{"formula": "RbCuO", "sg": "I4/mmm", "case": "(001) surface plane, top layer RbCuO, then RbCuO, from the bulk band edges", "xc": "DFT-HSE06", "IP [eV]": 4.15}
{"formula": "C₂H₅CdN₃O₅S", "sg": "P-1", "case": "(1-12) surface plane, top layer O, then HO, from the bulk band edges", "xc": "DFT-HSE06", "IP [eV]": 8.03}
{"formula": "Ba₅Bi₂O₉(O₂)", "sg": "C2", "case": "(001) surface plane, top layer a half layer of O, then Ba, O and 2 O, from the bulk band edges", "xc": "DFT-r2SCAN", "IP [eV]": 3.23}
{"formula": "21R-SiC", "case": "(01-12) surface plane, top layer C, then Si and C, from the bulk band edges", "xc": "DFT-HSE06", "IP [eV]": 6.45, "measured": "SiC (cubic, F-43m): ionisation energy = 7 eV (photoemission threshold)"}
{"formula": "TeSe2", "sg": "R-3m", "case": "(10-110) surface, ending in Se over Se, Te and Se, from the bulk band edges", "xc": "DFT-HSE06", "IP [eV]": 5.59}
{"formula": "c-Zr₃N₄", "sg": "I-43d", "case": "(110) surface plane, top layer a half layer of Zr, then ZrN, from the bulk band edges", "xc": "DFT-r2SCAN", "IP [eV]": 2.93}
{"formula": "Ga₂SiSe", "sg": "I-42d", "case": "(001) surface plane, top layer a half layer of Ga, then SiSe, from the bulk band edges", "xc": "DFT-HSE06", "IP [eV]": 5.17}
{"formula": "Zn₂InPN₄", "sg": "Pmn2₁", "case": "(120) surface plane, top layer Zn, then N, In (out of InN), N (out of InN) and ZnPN₂, from the bulk band edges", "xc": "DFT-HSE06", "IP [eV]": 5.59}
{"formula": "Y₂P₄O₁₃", "sg": "C222₁", "case": "(100) surface plane, top layer a half layer of O, then 2 O (out of PO₂), a half layer of Y₂P₂O₄, P (out of PO₂), a half layer of O and O, from the bulk band edges", "xc": "DFT-HSE06", "IP [eV]": 9.43}
{"formula": "Cu(BF₄)₂", "sg": "C2/m", "case": "(100) surface plane, top layer F, then B, F and 2 F, from the bulk band edges", "xc": "r2SCAN+rVV10", "IP [eV]": 9.55}
{"formula": "h-BN", "sg": "P6₃/mmc", "case": "(0001) surface plane, top layer BN, then BN, from the bulk band edges", "xc": "r2SCAN+rVV10", "IP [eV]": 6.07}
{"formula": "InAl3P4", "sg": "P-43m", "case": "(100) surface, ending in Al (out of InAl) over 2 P, from the bulk band edges", "xc": "DFT-r2SCAN", "IP [eV]": 6.30}